First-principles data

Crystal, Symmetry, Case, Theory, Result
monoclinic GaAl6NAs6, No. 8, at the lattice parameters of GaAl6NP6, r2SCAN meta-GGA, electron effective mass m* 0.27 m_0
cubic Xe, No. 225, -, r2SCAN+rVV10, volume per atom 57.3 Å³/atom
C30H18, C2/c, at 2 GPa, rVV10, hole effective mass m_h* harmonically averaged over directions 1.259 m_0
tetragonal Ag6SnSO8, No. 141, under biaxial strain of +1% in the (110) plane, HSE06 hybrid DFT, computed band gap 0.56 eV